Calculated properties

Compound	Symmetry	Functional	Enthalpy of formation [eV atom⁻¹]
Rb$_{3}$Sc$_{3}$TiSe$_{8}$	R$\bar{3}$m, rhombohedral	r2SCAN+rVV10	-1.7
CaPt$_{2}$Au$_{10}$	Fmmm, orthorhombic	DFT-r2SCAN	-0.2